Simulation summary

[PBE+D3(BJ)] CdHgSTe (P3m1), +1% uniaxial strain along [0001] (remark: without LO-TO splitting): top zone-centre optical mode = 251 1/cm
[MACE-MPA-0+D3(BJ) (machine-learned potential)] Sr2OI2 (Cmmm) (remark: without LO-TO splitting): top zone-centre optical mode = 341 1/cm
[PET-OMat-S (machine-learned potential)] InBAsSb (Pmm2) (remark: without LO-TO splitting): top zone-centre optical mode = 570 1/cm
[DFT-PBEsol] Mg2AsCl (P3m1), ε_biax = -1.2% in the (0001) plane (remark: without LO-TO splitting): top zone-centre optical mode = 336 1/cm